[r²SCAN] Li2MgGa [P63/mmc]: formation energy per atom = -0.17 eV per atom
[vdW-DF2] GaAuO2 [P4/mmm, #123] (remark: doubtful: it includes the strain energy of another functional's geometry): formation energy per atom = -0.47 eV per atom
[PBE+D3(BJ)] rhombohedral Al4C3 [R-3m] (remark: doubtful: it includes the strain energy of another functional's geometry): formation energy per atom = -0.19 eV per atom; vs observed: formation enthalpy = -209 kJ/mol (298 K)
[PET-OMat-S (machine-learned potential)] Ni5Pt [Pmmm, #47]: formation energy per atom = -0.02 eV per atom
[AM05] In2PAs [P-4m2, #115]: formation energy per atom = -0.21 eV per atom
[MACE-MPA-0+D3(BJ) (machine-learned potential)] AsTaO4 [Cmmm, #65], input structure: Cmmm, No. 65: formation energy per atom = -2.15 eV per atom
[MACE-MPA-0 (machine-learned potential)] TaSiC2 [P63mc, #186]: formation energy per atom = 0.04 eV per atom
[r²SCAN] InScLa2O6 [Fm-3m, #225]: formation energy per atom = -3.12 eV per atom
[PBE+D4] sodium sulfide (Na2S) [P63/mmc, #194]: formation energy per atom = -1.02 eV per atom; vs observed: Na2S (cubic, Fm-3m): formation enthalpy = -372 kJ/mol (298 K)
[GGA-PBE] AlInScN3 [P3m1, #156] (remark: doubtful: it includes the strain energy of another functional's geometry): formation energy per atom = -0.79 eV per atom
[r²SCAN] SnMoS4 [P-6m2] (remark: doubtful: it includes the strain energy of another functional's geometry): formation energy per atom = -0.50 eV per atom
[PET-OMAD-S (machine-learned potential)] TaSi4C5 [R3m, #160]: formation energy per atom = -0.11 eV per atom